DFT results

Crystal, Space group, Functional, Total energy with respect to the P-4m2 structure [meV/atom]
CuPt-ordered GaAlAs2, R3m, r2SCAN meta-GGA, -1.18
Cd2SSe, P3m1, optB86b-vdW, 2.71